Simulation summary

PBEsol gives B2FeNi in Pmc21 (+1.6% axial strain along [010] at fixed cross-section) a strain energy Es of 3.138 meV atom⁻¹ and a uniaxial stress σ (positive in tension) of 8.031 GPa.

PET-OMat-S+D3(BJ) (machine-learned potential) gives a sheet of SnPtS4 (+2% biaxial strain in its plane) a strain energy Es of 8.973 meV atom⁻¹ and an average in-plane stress (tensile positive) of 1.857 N/m.

EAM (force field) predicts that AlCo in Pmm2 (-1.5% [001] uniaxial strain) (remark: doubtful: it relaxed to a cell whose proportions differ from the given one's by over 8%) has a strain energy Es of 0.951 meV atom⁻¹ and a uniaxial stress σ (positive in tension) of -1.723 GPa.

PET-OMat-S (machine-learned potential) predicts that antifluorite Mg2Pb (biaxially strained by +0.75% in the (001) plane) has a strain energy Es of 0.576 meV atom⁻¹ and an average in-plane stress (σxx + σyy)/2 (tensile > 0) of 0.464 GPa.

PET-MAD-S 1.6 (machine-learned potential) gives AgIn in P-6m2 (+2.25% axial strain along [11-20] at fixed cross-section) a strain energy Es of 2.095 meV atom⁻¹ and a uniaxial stress σ (positive in tension) of 1.405 GPa.

PBEsol gives B1 ClLi (+0.8% [001] uniaxial strain) a strain energy Es of 0.124 meV atom⁻¹ and a uniaxial stress σ (positive in tension) of 0.415 GPa.

PET-MAD-S 1.6+D3(BJ) (machine-learned potential) predicts that O3-CoNaO2 (+3% axial strain along [1-100] at fixed cross-section) has a strain energy Es of 8.273 meV atom⁻¹ and a uniaxial stress σ (positive in tension) of 9.560 GPa.

PET-OMAD-S (machine-learned potential) predicts that famatinite Cu3SbS4 in I-42m (+1% biaxial strain in the (001) plane) has a strain energy Es of 0.672 meV atom⁻¹ and an average in-plane stress (σxx + σyy)/2 (tensile > 0) of 0.580 GPa.

PET-MAD-S 1.6 (machine-learned potential) gives As4GaIn7P4 in Pmm2 (biaxially strained by -0.8% in the (001) plane) a strain energy Es of 0.846 meV atom⁻¹ and an average in-plane stress (σxx + σyy)/2 (tensile > 0) of -0.649 GPa.

EAM (force field) predicts that AlCu3FePd3 in P-4m2 (biaxially strained by +2.4% in the (001) plane) has a strain energy Es of 3.409 meV atom⁻¹ and an average in-plane stress (σxx + σyy)/2 (tensile > 0) of 1.498 GPa.

PET-OMat-S (machine-learned potential) gives GeO4Si in Cmmm (+2% axial strain along [001] at fixed cross-section) a strain energy Es of 6.158 meV atom⁻¹ and a uniaxial stress σ (positive in tension) of 10.77 GPa.

PET-OMat-S (machine-learned potential) gives AsFe2Sb in Amm2 (biaxially strained by +3% in the (001) plane) a strain energy Es of 15.96 meV atom⁻¹ and an average in-plane stress (σxx + σyy)/2 (tensile > 0) of 5.276 GPa.

EAM (force field) gives Co4Fe5Pd in P4/mmm (under biaxial strain of +2% in the (001) plane, other dimensions fixed) (remark: doubtful: it relaxed to a cell whose proportions differ from the given one's by over 8%) a strain energy Es of 10.90 meV atom⁻¹ and an average in-plane stress (σxx + σyy)/2 (tensile > 0) of 7.143 GPa.

PET-MAD-S 1.6 (machine-learned potential) predicts that Mg7PbSe6Te2 in Amm2 (-2.4% [001] uniaxial strain) has a strain energy Es of 1.112 meV atom⁻¹ and a uniaxial stress σ (positive in tension) of -0.490 GPa.

PBEsol predicts that AlB2N3 in P63mc (under biaxial strain of +1% in the (0001) plane, other dimensions fixed) has a strain energy Es of 3.109 meV atom⁻¹ and an average in-plane stress (σxx + σyy)/2 (tensile > 0) of 6.768 GPa.

GFN1-xTB (tight binding) gives WMoSe4 in Pmmn (-0.5% uniaxial strain along [010]) a strain energy Es of 0.110 meV atom⁻¹ and a uniaxial stress σ (positive in tension) of -0.355 GPa.

PET-OMAD-S (machine-learned potential) gives a nanosheet of Bi4GeSnTe8 (uniaxial strain of +2% parallel to the shortest primitive vector) a strain energy Es of 1.608 meV atom⁻¹ and a uniaxial stress as force per unit width (positive for tension) of 1.096 N/m.

AM05 predicts that wurtzite AsGa in P63mc (+3.6% [0001] uniaxial strain) has a strain energy Es of 12.44 meV atom⁻¹ and a uniaxial stress σ (positive in tension) of 4.532 GPa.

LDA gives AlBi2LiPb in Pmmm (biaxially strained by +3.6% in the (001) plane) a strain energy Es of 5.826 meV atom⁻¹ and an average in-plane stress (σxx + σyy)/2 (tensile > 0) of 0.619 GPa.

PET-OMAD-S (machine-learned potential) gives Zn2SSe in Pmn21 (+1.6% biaxial strain in the (010) plane) a strain energy Es of 4.029 meV atom⁻¹ and an average in-plane stress (σxx + σyy)/2 (tensile > 0) of 1.911 GPa.

PBEsol predicts that Ga2IrLi in Fm-3m (biaxially strained by +3% in the (001) plane) (remark: doubtful) has a strain energy Es of 6.111 meV atom⁻¹.

PBEsol gives P4Sr3 in Fdd2 (+4.5% axial strain along [001] at fixed cross-section) a strain energy Es of 11.75 meV atom⁻¹ and a uniaxial stress σ (positive in tension) of 3.229 GPa.

PBE+D3(BJ) gives Mo3ReS5Se3 in Cm (+2.4% biaxial strain in the (100) plane) a strain energy Es of 12.82 meV atom⁻¹ and an average in-plane stress (σxx + σyy)/2 (tensile > 0) of 4.545 GPa.

PBE gives α-N4Si3 (-2.4% [11-20] uniaxial strain) a strain energy Es of 6.625 meV atom⁻¹ and a uniaxial stress σ (positive in tension) of -8.108 GPa.

PET-OMAD-S (machine-learned potential) predicts that zinc-blende CdS in F-43m (+1.5% [001] uniaxial strain) has a strain energy Es of 0.503 meV atom⁻¹ and a uniaxial stress σ (positive in tension) of 0.432 GPa.

SevenNet-0 (machine-learned potential) predicts that Al2BiLuO6 in R3 (biaxially strained by -2.4% in the (0001) plane) has a strain energy Es of 16.53 meV atom⁻¹ and an average in-plane stress (σxx + σyy)/2 (tensile > 0) of -10.39 GPa.

PET-OMAD-S (machine-learned potential) predicts that a nanosheet of Ni2SeTe (uniaxial strain of +2.4% parallel to the shortest primitive vector) has a strain energy Es of 1.045 meV atom⁻¹ and a uniaxial stress as force per unit width (positive for tension) of 0.598 N/m.

PET-MAD-S 1.6 (machine-learned potential) gives P2W in C2/m (-1.2% [001] uniaxial strain) a strain energy Es of 2.134 meV atom⁻¹ and a uniaxial stress σ (positive in tension) of -3.757 GPa.

PBEsol gives Ni2RuSi6 in P-3m1 (under biaxial strain of +2.4% in the (0001) plane, other dimensions fixed) (remark: doubtful) a strain energy Es of 16.57 meV atom⁻¹.

PBEsol predicts that beta-quartz O2Si (+0.75% [1-100] uniaxial strain) has a strain energy Es of 0.307 meV atom⁻¹ and a uniaxial stress σ (positive in tension) of 0.950 GPa.

PBEsol predicts that HfZrO4 in Pc (-0.5% biaxial strain in the (010) plane) has a strain energy Es of 0.456 meV atom⁻¹ and an average in-plane stress (σxx + σyy)/2 (tensile > 0) of -1.228 GPa.

CHGNet 0.3.0 (machine-learned potential) predicts that CaNb2O6Ta in Amm2 (under biaxial strain of -4.5% in the (100) plane, other dimensions fixed) has a strain energy Es of 80.12 meV atom⁻¹ and an average in-plane stress (σxx + σyy)/2 (tensile > 0) of -23.66 GPa.